First-principles data

Task: estimate the r2SCAN result for K2MgH3F [Immm] (-1% biaxial strain in the (001) plane).
Answer: maximum first-shell K–neighbour separation r_max 2.815 Å and ε_⊥ (normal to the (001) plane) 0.622 %

Q: What does r2SCAN give for K₃H₂F [Immm, No. 71] (at 4.5 GPa)?
A: The maximum first-shell K–neighbour separation r_max is 2.645 Å and the change in cell volume is -15.02 %.

Task: estimate the HSE06 result for K₄H₂ClBr [P2/m, No. 10] (+3% biaxial strain in the (001) plane).
Answer: maximum first-shell K–neighbour separation r_max 3.246 Å and ε_⊥ (normal to the (001) plane) -2.165 %

Q: What does HSE06 give for KLiSnS₂ [C2/m, No. 12] (at 3 GPa)?
A: The maximum first-shell K–neighbour separation r_max is 3.456 Å and the change in cell volume is -14.03 %.

Task: estimate the HSE06 result for RbKPdBr₄ [Pmmm, No. 47] (at 6 GPa).
Answer: maximum first-shell K–neighbour separation r_max 3.150 Å and change in cell volume -24.28 %